Calculated properties

Task: estimate the PBEsol result for RbBaLaTi$_{3}$O$_{9}$ [Cm, no. 8].
Answer: volume per atom 12.3 Å3/atom

Q: What does r2SCAN+rVV10 give for LiTh$_{2}$N$_{3}$ [Immm, no. 71]?
A: The total magnetic moment per atom is 0.00 μB per atom.